DFT results

Crystal, Space group, System, Theory, Result, experiment
orthorhombic tridymite (SiO2), C2221, -, DFT (PBE), lowest optical phonon at the zone centre (negative if imaginary) 46.88 cm⁻¹; mean electronic relative permittivity 2.192; long-wavelength refractive index (mean over directions) 1.480, "SiO2 (quartz, P3121): refractive index = 1.55 (visible range); SiO2 (α-quartz, P3121): electronic permittivity = 2.4"
WTiO5, I4mm, -, CHGNet 0.3.0 (machine-learned potential), lowest optical phonon at the zone centre (negative if imaginary) -80.06 cm⁻¹, -
Au3AgO2, R-3m, -0.75% biaxial strain in the (0001) plane, DFT (PBEsol), lowest optical phonon at the zone centre (negative if imaginary) 64.01 cm⁻¹, -
Ga3AlAs4, I-42m, +1% biaxial strain in the (100) plane, DFT (PBEsol), lowest optical phonon at the zone centre (negative if imaginary) 75.80 cm⁻¹, -